DFT results

With HISS, we obtain for oxygen vacancy (V_O) in low-density amorphous InGaZnO<sub>4</sub> (ρ = 4.75 g/cm³) (168-atom supercell, sample 4, E<sub>F</sub> at the CBM, referenced to ½O<sub>2</sub>) (remark: a learned potential made the glass; not checked against measurements; corrected for the glass's own relaxation) a formation energy E^f[X^q] of the lowest-energy site, q = 0 of 2.89 eV.
Calculations on gaseous Ga(acac) (name: (acetylacetonato)gallium) with binary-encounter-Bethe (BEB) theory on Hartree-Fock orbitals with an ωB97M-V threshold (remark: not checked against measurements) yield a total electron-impact ionization cross section at 70 eV of 16.3 Å², a total electron-impact ionization cross section at 100 eV of 16.2 Å², a total electron-impact ionization cross section at 200 eV of 13.4 Å², a total electron-impact ionization cross section at 500 eV of 8.22 Å² and a total electron-impact ionization cross section at 1000 eV of 5.12 Å².
Calculations on the aqueous cleavage of the Ga-O bond of Ga(OH)2(H2O)-OGa(OH)2(H2O) (a cluster model of Ga2O3) by oxalic acid (plus 3 explicit H2O, etchant conc. 1 M, route beginning with attachment of the incoming group to the metal) with ωB97M-V/SMD//B3LYP-D4 (remark: this method missed its lab check; the metal has fewer neighbors than in many solids, so may react far more easily than its film; the metal may hold too few waters; ωB97M-V's barriers on metals are below measured ones; forms with a further bridge, which can be much lower, were left out) yield a gas-phase electronic energy component of the Gibbs free energy of activation at 25 °C of 73.3 kJ mol⁻¹, an implicit-solvent correction to the activation free energy at 25 °C of -8.3 kJ mol⁻¹, a vibrational zero-point term in the activation Gibbs energy at T = 25 °C of -5.6 kJ mol⁻¹, a thermal enthalpy contribution to the Gibbs free energy of activation at 25 °C of -2.6 kJ mol⁻¹ and an entropic component of the activation free energy (−TΔS, 25 °C) of 3.8 kJ mol⁻¹.
With transition-state theory on optB88-vdW//r2SCAN+rVV10, we obtain for triethylaluminium adsorbed on bare Mo(110) (1.12 nm² cell) (remark: not checked against measurements) an Arrhenius activation energy of molecular desorption at 250 °C of 2.21 eV, a common logarithm of k<sub>des</sub> in s⁻¹ for the molecularly adsorbed species leaving intact at 150 °C of -6.5, a common logarithm of k<sub>des</sub> in s⁻¹ for the molecularly adsorbed species leaving intact at 250 °C of -1.4, a common logarithm of k<sub>des</sub> in s⁻¹ for the molecularly adsorbed species leaving intact at 350 °C of 2.0 and a common logarithm of k<sub>des</sub> in s⁻¹ for the molecularly adsorbed species leaving intact at 450 °C of 4.4.
With DFT-HSE06, we obtain for Ni substituting for C (NiC) in 4H-SiC (4H, C(k) site, neutral charge state) (remark: from a small supercell, whose images affect the defect strongly) a separation between the nickel atom and each of its 2 nearest silicon atoms of 2.04 Å, a force constant k of the Ni–Si stretch (2 nearest Si atoms) of 17.3 eV/Å², a distance from Ni to each of its 3rd to 4th closest Si neighbors of 2.12 Å and a Ni–Si bond-stretching force constant k (3rd–4th closest Si atoms) of 11.5 eV/Å².
With rev-vdW-DF2, we obtain for adsorbed BCl<sub>3</sub> on bare Al(111) (undissociated, 0.91 molecules/nm²) a min. d(B–Al), adsorbate B to surface Al of 2.22 Å.
Calculations on adsorbed SiN(C(CH<sub>3</sub>)(NCH(CH<sub>3</sub>)<sub>2</sub>))(CH(CH<sub>3</sub>)<sub>2</sub>) on CoSi<sub>2</sub>(110) (Co/Si termination) with optB88-vdW//rev-vdW-DF2 (remark: the same calculation in rev-vdW-DF2 missed its lab check) yield a ΔE<sub>form</sub> (ref. CH<sub>4</sub>(g), NH<sub>3</sub>(g), SiH<sub>4</sub>(g), H<sub>2</sub>(g)) of 4.51 eV.
With binary-encounter-Bethe (BEB) theory on Hartree-Fock orbitals with an ωB97M-V threshold, we obtain for gaseous TaF5(NMe3) (name: pentafluoro(trimethylamine)tantalum) (remark: not checked against measurements; Hartree-Fock's electronic state may differ from DFT's) a maximum total ionisation cross section by electron impact of 16.8 Å² and an electron impact energy at maximum σ<sub>ion</sub> of 103 eV.
With HSE06 on r2SCAN+rVV10 geometries, we obtain for a freestanding (-111)-oriented monoclinic Hf<sub>0.5</sub>Zr<sub>0.5</sub>O<sub>2</sub> (P21/c) thin film with a thickness of 3 cation layers (alternating Hf and Zr planes, 4 H<sub>2</sub>O adsorbed per 44 Å² cell on each surface) (remark: not checked against measurements; some molecules are loosely bound and turn easily; sensitive to the arrangement of H; the k-mesh can miss a band edge) a two-surface average ionization energy (IE) of 6.34 eV, an E<sub>ea</sub> averaged over the two sides of 0.73 eV and a theoretical bandgap (counting any surface states) of 5.6 eV.
Calculations on the gas-phase reaction Rh(EtCp)(cod) + NH3 → Rh(NH2)(cod) + EtCpH (cod: 1,5-cyclooctadiene) with transition-state theory on PBE0-D3(BJ) (remark: not checked against measurements; the saddle lies below the separated products; the barrier from the reactants' complex may be much higher) yield a log10(k′/s⁻¹), with k′ the pseudo-first-order rate constant at 100 Pa co-reactant and 200 °C of -13.6, a log10(k′/s⁻¹), with k′ the pseudo-first-order rate constant at 100 Pa co-reactant and 300 °C of -10.8 and a log10(k′/s⁻¹), with k′ the pseudo-first-order rate constant at 100 Pa co-reactant and 400 °C of -8.9.
With LAK on r2SCAN geometries, we obtain for the β polymorph of Ga<sub>2</sub>O<sub>3</sub> (C2/m) with 9.5×10²⁰ antimony atoms per cm³ in place of 2.5% of its gallium atoms (neutral dopants periodically arranged on C<sub>s</sub> sites with 6-fold oxygen coordination, undoped lattice constants from r2SCAN, SOC omitted) (remark: not checked against measurements) a ΔE<sub>VBM</sub> (doped minus undoped, host cores aligned) of -0.017 eV, an unfolded weight at the valence band edge E<sub>v</sub> of 97 % and a Sb share of the VB edge of 0.1 %.
With HSE06 ΔSCF on r2SCAN geometries, we obtain for an O atom (neighbours Zn at 1.90 Å (which has 3 O), Ga at 2.02 Å (5 O), Ga at 2.13 Å (5 O), In at 2.19 Å (6 O); 3.63 Å from the defect) at interstitial H (charge -1; as H on metal; nearest metals Ga at 1.6 Å, Ga at 2.4 Å, Zn at 2.4 Å, Ga at 2.8 Å and Zn at 2.9 Å) in amorphous InGaZnO_x (In/Ga/Zn molar ratio 1/3/2) (remark: not checked against measurements; a learned potential made the glass; usually not the lowest form at this charge; includes a lasting rearrangement of the glass; without the cell's charged background, about 0.2 eV higher per unit of positive charge) a XPS chemical shift ΔE<sub>b</sub> of the O 1s level relative to its mean in the defect-free film of 0.05 eV.
With LC-ωPBE-D3(BJ)/SMD//B3LYP-D4, we obtain for HF attack on an Al(OH)<sub>2</sub>(H<sub>2</sub>O)-SbH<sub>2</sub> cluster representing AlSb with Al–Sb bond rupture in aqueous medium (plus 3 explicit H2O, etchant conc. 1 M, route beginning with attachment of the incoming group to the metal) (remark: this method missed its lab check; includes the metal's uptake of water; the metal may hold too few waters) a Gibbs free energy of the reactant complex relative to the separated reactants at 25 °C of -14.0 kJ mol⁻¹, a ΔG<sub>TS1</sub> referenced to the separate reactants (Al–F bond making and H transfer, T = 25 °C) of 20.7 kJ mol⁻¹, a free-energy difference at 25 °C (first intermediate, with the bond intact and a non-water entering group attached to the metal, minus separated reactants) of -43.3 kJ mol⁻¹, a ΔG‡(TS2) with respect to the separated reactants for Al–Sb bond scission at 25 °C of -8.0 kJ mol⁻¹, a Gibbs energy of the second intermediate relative to the separated reactants (with the bond broken and a new group other than water on the metal, 25 °C) of -21.4 kJ/mol and a Gibbs energy ΔG of transition state 3 (hydrogen transfer step) with respect to infinitely separated reactants at 25 °C of -15.8 kJ mol⁻¹.
With DD-PBE0, we obtain for a-Ga-Zn-O (Ga:Zn = 5:1) containing an O_i defect (where at net charge 0 the defect is a peroxide dumbbell, its two O ends bound to Ga at 1.93/1.95 Å and 2.02/2.04 Å respectively) (remark: a learned potential made the glass; not checked against measurements, and a related check on crystals missed; one site in one model; includes a lasting rearrangement of the glass) a (2-/0) charge transition level below the CBM of 2.34 eV and a (2-/0) charge transition level above the VBM of 2.29 eV.
With HSE06-D3(BJ)//r2SCAN+rVV10, we obtain for a full inhibitor layer of 3-hexyne (bound by hexyne + H* → C6H11*) on amorphous Ta2O5 with 4.7 OH per nm² (1.27 nm² cell, 3.1 molecules per nm²) (remark: r2SCAN+rVV10 missed its lab check on layers' densities and losses; one patch of a glass that a learned potential made; the slab has a lower form; this layer may not form) an average reaction energy per molecule of -1.99 eV and a reaction energy of putting back the most weakly held molecule of -1.99 eV.
With DFT-r2SCAN, we obtain for β-Ga<sub>2</sub>O<sub>3</sub> (C2/m) with 8.33% Sn occupancy of the Ga sublattice (N_Sn = 3.2×10²¹ cm⁻³) (neutral dopants periodically arranged on C<sub>s</sub> sites with 6-fold oxygen coordination, undoped lattice constants from r2SCAN, SOC omitted) (remark: not checked against measurements) a ΔE<sub>VBM</sub> (doped minus undoped, host cores aligned) of -0.128 eV, an unfolded weight at the valence band edge E<sub>v</sub> of 95 %, a Sn share of the VB edge of 0.2 %, an energy shift of the bottom of the conduction band on doping, with the cores of the host atoms lined up of -0.278 eV, a CBM spectral weight of 98 % and a Sn character of the CBM of 9.2 %.